Calculated properties

Mg2ZrPbO6 (R3) (+2% biaxial strain in the (0001) plane) was studied in r²SCAN, where its theoretical smallest direct gap equals 2.639 eV.